Computed values

AMSET without the carriers' screening of phonons (r2SCAN's bands fitted to HSE06's, with spin-orbit coupling) run on CuZn2GaS4 in I-42m finished: μn at 600 K from AMSET = 107 cm2/V·s, peak n-type thermoelectric power factor S²σ at 600 K from AMSET = 4.6 μW/(cm K²), AMSET thermopower at n = 10¹⁹ cm⁻³ and T = 600 K = -192 uV/K, maximum n-type thermoelectric figure of merit at 600 K for an assumed κL = 0.23, second-best-axis μn at 600 K computed with AMSET = 105 cm2/V·s, intrinsic electron–polar-phonon scattering rate at 600 K = 68.9 per ps
AMSET without the carriers' screening of phonons (r2SCAN's bands fitted to HSE06's, with spin-orbit coupling) run on ZrCu2Se2S in C2/m, No. 12 finished: μn at 600 K from AMSET = 17 cm2/V·s, peak n-type thermoelectric power factor S²σ at 600 K from AMSET = 9.5 μW/(cm K²), AMSET thermopower at n = 10¹⁹ cm⁻³ and T = 600 K = -394 uV/K, maximum n-type thermoelectric figure of merit at 600 K for an assumed κL = 0.44, second-best-axis μn at 600 K computed with AMSET = 12 cm2/V·s, intrinsic electron–polar-phonon scattering rate at 600 K = 118.2 per ps
AMSET without the carriers' screening of phonons (r2SCAN's bands fitted to HSE06's, with spin-orbit coupling) run on SbAs3Se6 in P21/m finished: μn at 600 K from AMSET = 31 cm2/V·s, peak n-type thermoelectric power factor S²σ at 600 K from AMSET = 6.1 μW/(cm K²), AMSET thermopower at n = 10¹⁹ cm⁻³ and T = 600 K = -300 uV/K, maximum n-type thermoelectric figure of merit at 600 K for an assumed κL = 0.32, second-best-axis μn at 600 K computed with AMSET = 18 cm2/V·s, intrinsic electron–polar-phonon scattering rate at 600 K = 164.1 per ps
AMSET without the carriers' screening of phonons (r2SCAN's bands fitted to HSE06's, with spin-orbit coupling) run on Cu2BeGeS4 in I-4, temperature: 600, bands: hse06, carriers: electrons, doping: 19 finished: μn at 600 K from AMSET = 48 cm2/V·s, second-best-axis μn at 600 K computed with AMSET = 51 cm2/V·s, POP share of the total electron scattering rate at 600 K (pure crystal) = 86 %, intrinsic electron–polar-phonon scattering rate at 600 K = 55.3 per ps, electron mobility at n = 10¹⁹ cm⁻³ and 600 K (AMSET) = 32 cm2/V·s, electrical conductivity at an electron concentration of 10¹⁹ cm⁻³ and 600 K (AMSET) = 52 S/cm
AMSET without the carriers' screening of phonons (r2SCAN's bands fitted to HSE06's, with spin-orbit coupling) run on SrAg2GeSe4 in I222 finished: μn at 600 K from AMSET = 46 cm2/V·s, peak n-type thermoelectric power factor S²σ at 600 K from AMSET = 4.4 μW/(cm K²), AMSET thermopower at n = 10¹⁹ cm⁻³ and T = 600 K = -216 uV/K, maximum n-type thermoelectric figure of merit at 600 K for an assumed κL = 0.19, second-best-axis μn at 600 K computed with AMSET = 47 cm2/V·s, intrinsic electron–polar-phonon scattering rate at 600 K = 163.3 per ps
AMSET without the carriers' screening of phonons (r2SCAN's bands fitted to HSE06's, with spin-orbit coupling) run on SiTeS in Pbcm, temperature: 600, bands: hse06, carriers: electrons, doping: 19 finished: μn at 600 K from AMSET = 31 cm2/V·s, second-best-axis μn at 600 K computed with AMSET = 29 cm2/V·s, POP share of the total electron scattering rate at 600 K (pure crystal) = 87 %, intrinsic electron–polar-phonon scattering rate at 600 K = 72.8 per ps, electron mobility at n = 10¹⁹ cm⁻³ and 600 K (AMSET) = 19 cm2/V·s, electrical conductivity at an electron concentration of 10¹⁹ cm⁻³ and 600 K (AMSET) = 30 S/cm
AMSET, without screening, in r2SCAN with spin-orbit coupling run on CuYTe2 in P3m1, No. 156, temperature: 600, carriers: electrons, doping: 19 finished: μn at 600 K from AMSET = 23 cm2/V·s, AMSET thermopower at n = 10¹⁹ cm⁻³ and T = 600 K = -472 uV/K, peak n-type thermoelectric power factor S²σ at 600 K from AMSET = 40.2 μW/(cm K²)
AMSET without the carriers' screening of phonons (r2SCAN's bands fitted to HSE06's, with spin-orbit coupling) run on SnHfO4 in Cmmm, No. 65 finished: μn at 600 K from AMSET = 24 cm2/V·s, peak n-type thermoelectric power factor S²σ at 600 K from AMSET = 1.8 μW/(cm K²), AMSET thermopower at n = 10¹⁹ cm⁻³ and T = 600 K = -219 uV/K, maximum n-type thermoelectric figure of merit at 600 K for an assumed κL = 0.10, second-best-axis μn at 600 K computed with AMSET = 26 cm2/V·s, intrinsic electron–polar-phonon scattering rate at 600 K = 189.4 per ps
AMSET without the carriers' screening of phonons (r2SCAN's bands fitted to HSE06's, with spin-orbit coupling) run on ReTeSe in F-43m, No. 216 finished: μn at 600 K from AMSET = 37 cm2/V·s, peak n-type thermoelectric power factor S²σ at 600 K from AMSET = 38.3 μW/(cm K²), maximum n-type thermoelectric figure of merit at 600 K for an assumed κL = 1.35, second-best-axis μn at 600 K computed with AMSET = 37 cm2/V·s, intrinsic electron–polar-phonon scattering rate at 600 K = 15.5 per ps, POP share of the total electron scattering rate at 600 K (pure crystal) = 89 %
AMSET without the carriers' screening of phonons (r2SCAN's bands fitted to HSE06's, with spin-orbit coupling) run on beta-GaNaO2 finished: μn at 600 K from AMSET = 18 cm2/V·s, peak n-type thermoelectric power factor S²σ at 600 K from AMSET = 1.7 μW/(cm K²), AMSET thermopower at n = 10¹⁹ cm⁻³ and T = 600 K = -240 uV/K, maximum n-type thermoelectric figure of merit at 600 K for an assumed κL = 0.09, second-best-axis μn at 600 K computed with AMSET = 17 cm2/V·s, intrinsic electron–polar-phonon scattering rate at 600 K = 224.1 per ps
AMSET without the carriers' screening of phonons (r2SCAN's bands fitted to HSE06's, with spin-orbit coupling) run on SnBeAg2S4 in I-42m, No. 121 finished: μn at 600 K from AMSET = 74 cm2/V·s, peak n-type thermoelectric power factor S²σ at 600 K from AMSET = 4.7 μW/(cm K²), AMSET thermopower at n = 10¹⁹ cm⁻³ and T = 600 K = -216 uV/K, maximum n-type thermoelectric figure of merit at 600 K for an assumed κL = 0.23, second-best-axis μn at 600 K computed with AMSET = 86 cm2/V·s, intrinsic electron–polar-phonon scattering rate at 600 K = 83.2 per ps
AMSET without the carriers' screening of phonons (r2SCAN's bands fitted to HSE06's, with spin-orbit coupling) run on InY3S6 in R3, No. 146 finished: μn at 600 K from AMSET = 4 cm2/V·s, peak n-type thermoelectric power factor S²σ at 600 K from AMSET = 5.6 μW/(cm K²), AMSET thermopower at n = 10¹⁹ cm⁻³ and T = 600 K = -482 uV/K, maximum n-type thermoelectric figure of merit at 600 K for an assumed κL = 0.29, second-best-axis μn at 600 K computed with AMSET = 4 cm2/V·s, intrinsic electron–polar-phonon scattering rate at 600 K = 423.2 per ps
AMSET without the carriers' screening of phonons (r2SCAN's bands fitted to HSE06's, with spin-orbit coupling) run on Ca4PBr5 in C2/m, No. 12 finished: μn at 600 K from AMSET = 6 cm2/V·s, peak n-type thermoelectric power factor S²σ at 600 K from AMSET = 4.4 μW/(cm K²), AMSET thermopower at n = 10¹⁹ cm⁻³ and T = 600 K = -402 uV/K, maximum n-type thermoelectric figure of merit at 600 K for an assumed κL = 0.22, second-best-axis μn at 600 K computed with AMSET = 7 cm2/V·s, intrinsic electron–polar-phonon scattering rate at 600 K = 477.5 per ps
AMSET without the carriers' screening of phonons (r2SCAN's bands fitted to HSE06's, with spin-orbit coupling) run on BeZnSe2 in I-42d, No. 122 finished: μn at 600 K from AMSET = 60 cm2/V·s, peak n-type thermoelectric power factor S²σ at 600 K from AMSET = 14.9 μW/(cm K²), AMSET thermopower at n = 10¹⁹ cm⁻³ and T = 600 K = -300 uV/K, maximum n-type thermoelectric figure of merit at 600 K for an assumed κL = 0.44, second-best-axis μn at 600 K computed with AMSET = 66 cm2/V·s, intrinsic electron–polar-phonon scattering rate at 600 K = 92.0 per ps
AMSET without the carriers' screening of phonons (r2SCAN's bands fitted to HSE06's, with spin-orbit coupling) run on In2ZnCu2S5 in Cm, No. 8 finished: μn at 600 K from AMSET = 159 cm2/V·s, peak n-type thermoelectric power factor S²σ at 600 K from AMSET = 5.9 μW/(cm K²), AMSET thermopower at n = 10¹⁹ cm⁻³ and T = 600 K = -177 uV/K, maximum n-type thermoelectric figure of merit at 600 K for an assumed κL = 0.29, second-best-axis μn at 600 K computed with AMSET = 157 cm2/V·s, intrinsic electron–polar-phonon scattering rate at 600 K = 54.2 per ps
AMSET without the carriers' screening of phonons (r2SCAN's bands fitted to HSE06's, with spin-orbit coupling) run on CdIn2Se4 in I-42m finished: μn at 600 K from AMSET = 112 cm2/V·s, peak n-type thermoelectric power factor S²σ at 600 K from AMSET = 3.9 μW/(cm K²), AMSET thermopower at n = 10¹⁹ cm⁻³ and T = 600 K = -164 uV/K, maximum n-type thermoelectric figure of merit at 600 K for an assumed κL = 0.20, second-best-axis μn at 600 K computed with AMSET = 114 cm2/V·s, intrinsic electron–polar-phonon scattering rate at 600 K = 91.2 per ps
AMSET without the carriers' screening of phonons (r2SCAN's bands fitted to HSE06's, with spin-orbit coupling) run on CuLi2Sb in F-43m, No. 216 finished: μn at 600 K from AMSET = 54 cm2/V·s, peak n-type thermoelectric power factor S²σ at 600 K from AMSET = 26.5 μW/(cm K²), AMSET thermopower at n = 10¹⁹ cm⁻³ and T = 600 K = -379 uV/K, maximum n-type thermoelectric figure of merit at 600 K for an assumed κL = 0.92, second-best-axis μn at 600 K computed with AMSET = 54 cm2/V·s, intrinsic electron–polar-phonon scattering rate at 600 K = 59.1 per ps
AMSET without the carriers' screening of phonons (r2SCAN's bands fitted to HSE06's, with spin-orbit coupling) run on SrCaSn in Pnma finished: μn at 600 K from AMSET = 62 cm2/V·s, peak n-type thermoelectric power factor S²σ at 600 K from AMSET = 14.3 μW/(cm K²), AMSET thermopower at n = 10¹⁹ cm⁻³ and T = 600 K = -288 uV/K, maximum n-type thermoelectric figure of merit at 600 K for an assumed κL = 0.49, second-best-axis μn at 600 K computed with AMSET = 30 cm2/V·s, intrinsic electron–polar-phonon scattering rate at 600 K = 89.1 per ps
AMSET without the carriers' screening of phonons (r2SCAN's bands fitted to HSE06's, with spin-orbit coupling) run on ThTl2Te3 in C2/m, No. 12 finished: μn at 600 K from AMSET = 3 cm2/V·s, peak n-type thermoelectric power factor S²σ at 600 K from AMSET = 5.1 μW/(cm K²), AMSET thermopower at n = 10¹⁹ cm⁻³ and T = 600 K = -506 uV/K, maximum n-type thermoelectric figure of merit at 600 K for an assumed κL = 0.28, second-best-axis μn at 600 K computed with AMSET = 3 cm2/V·s, intrinsic electron–polar-phonon scattering rate at 600 K = 400.7 per ps
AMSET without the carriers' screening of phonons (r2SCAN's bands fitted to HSE06's, with spin-orbit coupling) run on AlTe in P63/mmc finished: μn at 600 K from AMSET = 67 cm2/V·s, peak n-type thermoelectric power factor S²σ at 600 K from AMSET = 32.2 μW/(cm K²), AMSET thermopower at n = 10¹⁹ cm⁻³ and T = 600 K = -397 uV/K, maximum n-type thermoelectric figure of merit at 600 K for an assumed κL = 1.01, second-best-axis μn at 600 K computed with AMSET = 72 cm2/V·s, intrinsic electron–polar-phonon scattering rate at 600 K = 50.5 per ps
AMSET without the carriers' screening of phonons (r2SCAN's bands fitted to HSE06's, with spin-orbit coupling) run on Li2SiSe3 in Cc, No. 9 finished: μn at 600 K from AMSET = 3 cm2/V·s, peak n-type thermoelectric power factor S²σ at 600 K from AMSET = 5.9 μW/(cm K²), AMSET thermopower at n = 10¹⁹ cm⁻³ and T = 600 K = -516 uV/K, maximum n-type thermoelectric figure of merit at 600 K for an assumed κL = 0.30, second-best-axis μn at 600 K computed with AMSET = 2 cm2/V·s, intrinsic electron–polar-phonon scattering rate at 600 K = 270.1 per ps
AMSET without the carriers' screening of phonons (r2SCAN's bands fitted to HSE06's, with spin-orbit coupling) run on Mg2BaP2 in P-3m1, No. 164 finished: μn at 600 K from AMSET = 22 cm2/V·s, peak n-type thermoelectric power factor S²σ at 600 K from AMSET = 16.0 μW/(cm K²), AMSET thermopower at n = 10¹⁹ cm⁻³ and T = 600 K = -404 uV/K, maximum n-type thermoelectric figure of merit at 600 K for an assumed κL = 0.61, second-best-axis μn at 600 K computed with AMSET = 30 cm2/V·s, intrinsic electron–polar-phonon scattering rate at 600 K = 176.5 per ps
AMSET without the carriers' screening of phonons (r2SCAN's bands fitted to HSE06's, with spin-orbit coupling) run on Ga2CuAsS2 in I-4m2, No. 119 finished: μn at 600 K from AMSET = 251 cm2/V·s, peak n-type thermoelectric power factor S²σ at 600 K from AMSET = 8.1 μW/(cm K²), AMSET thermopower at n = 10¹⁹ cm⁻³ and T = 600 K = -174 uV/K, maximum n-type thermoelectric figure of merit at 600 K for an assumed κL = 0.37, second-best-axis μn at 600 K computed with AMSET = 262 cm2/V·s, intrinsic electron–polar-phonon scattering rate at 600 K = 35.6 per ps
AMSET without the carriers' screening of phonons (r2SCAN's bands fitted to HSE06's, with spin-orbit coupling) run on HgLi2GeO4 in I-42m, No. 121 finished: μn at 600 K from AMSET = 17 cm2/V·s, peak n-type thermoelectric power factor S²σ at 600 K from AMSET = 1.9 μW/(cm K²), AMSET thermopower at n = 10¹⁹ cm⁻³ and T = 600 K = -238 uV/K, maximum n-type thermoelectric figure of merit at 600 K for an assumed κL = 0.10, second-best-axis μn at 600 K computed with AMSET = 17 cm2/V·s, intrinsic electron–polar-phonon scattering rate at 600 K = 288.8 per ps